We ran r2SCAN on La3Zn2Ga4 (C2/m) and found that its unscreened plasma energy of free electrons is 2.60 eV, its least unscreened plasma energy over polarisations is 2.01 eV, its lowest plasmon is 12.67 eV, its sunlight absorbed by an opaque piece is 49 %, its daylight through a 10 nm film is 29 % and its width of hyperbolic range is 0.00 eV.
When Sc6P2S (P21/c) is calculated with r2SCAN, the unscreened plasma energy of free electrons is 1.69 eV, the least unscreened plasma energy over polarisations is 1.59 eV, the lowest plasmon is 16.74 eV, the sunlight absorbed by an opaque piece is 55 %, the daylight through a 10 nm film is 43 % and the width of hyperbolic range is 0.00 eV.
When ordered Zr0.5Ti0.5Nb7 (Cmmm) is calculated with r2SCAN, the unscreened plasma energy of free electrons is 6.13 eV, the least unscreened plasma energy over polarisations is 5.32 eV, the lowest plasmon is 10.53 eV, the plasmonic quality −ε1/ε2 at 633 nm is 0.29, the sunlight absorbed by an opaque piece is 30 % and the daylight through a 10 nm film is 25 %.
We ran r2SCAN on Sr2Pd2ZnAl (Ibam) and found that its unscreened plasma energy of free electrons is 4.16 eV, its least unscreened plasma energy over polarisations is 2.08 eV, its lowest plasmon is 10.94 eV, its plasmonic quality −ε1/ε2 at 633 nm is 0.79, its sunlight absorbed by an opaque piece is 32 % and its daylight through a 10 nm film is 39 %.